Within HSE06+D3, C6Br6 (P21/c) is found to have a calculated Eg^dir of 3.675 eV and a directional harmonic mean hole mass ⟨1/mh*⟩⁻¹ of 2.268 m_e.